rhombohedral B2H6Mg (No. 148) by r2SCAN => net magnetic moment μ 0.00 μB per atom
hexagonal Ra2SrCl6 (radium strontium chloride) (No. 189) by r2SCAN+rVV10 => net magnetic moment μ 0.00 μB per atom
orthorhombic Ac2GeTe7 (No. 35) by r2SCAN+D4 => mass per unit volume 7.05 g/cc, signed distance to the hull of all other phases (positive above) 56 meV/atom, N(EF) 0.28 per eV per atom
rhombohedral HgSnF6 (mercury tin fluoride) (No. 148) by r2SCAN+rVV10 => net magnetic moment μ 0.00 μB per atom
rhombohedral Ca2I2Po (No. 166), temperature: 300, bands: hse06, carriers: holes, doping: 19 by perturbation theory (r2SCAN) => ε_inf specified in the AMSET settings 4.5
rhombohedral Li2PdCu2 intermetallic (No. 166) by r2SCAN => electrical resistivity of a square nanowire 8 nm wide at 300 K (r2SCAN) 7.5 μΩ cm
orthorhombic PSY (No. 62) by r2SCAN => static dielectric constant 18.1
rhombohedral CaMgSn2O6 (calcium magnesium tin oxide) (No. 148) by r2SCAN => net magnetic moment μ 0.00 μB per atom
rhombohedral NaLiF2 (sodium lithium fluoride) (No. 166) by r2SCAN => net magnetic moment μ 0.00 μB per atom
SbTeI (P3m1) by r2SCAN+rVV10 => calculated Kane energy parameter of the lowest vertical band-to-band transition 0.81 eV
orthorhombic CsPt4P2 (cesium platinum phosphide) (No. 65) by r2SCAN => spin polarization P of the electric current (P < 0 for minority spin) 0.0 %, ωp,min over all directions 0.82 eV, largest plasma energy ħω_p along any direction 3.80 eV, electron mean free path–resistivity product λρ_0 29.8 10⁻¹⁶ Ω m², ρ × λ (best axis) 18.5 10⁻¹⁶ Ω m², ρλ along the worst axis 289.8 10⁻¹⁶ Ω m²
tetragonal GeO6Pb2Ti (No. 107), temperature: 300, bands: hse06, carriers: holes, doping: 19 by r2SCAN's bands fitted to HSE06's (with spin-orbit coupling) => HSE06+SOC band gap of the bands used 3.23 eV
TiTeO4 (C2/c) by r2SCAN+D4 => volume per atom 12.0 Å³ per atom
rhombohedral ZrTiN2 (zirconium titanium nitride) (No. 166) by r2SCAN => shear modulus G 166.7 GPa, E-modulus 415 GPa
tetragonal BaMg2Ag2 intermetallic (No. 139) by r2SCAN => net magnetic moment μ 0.00 μB per atom
monoclinic CuF4NbO (No. 5) by r2SCAN => calculated smallest direct gap 0.92 eV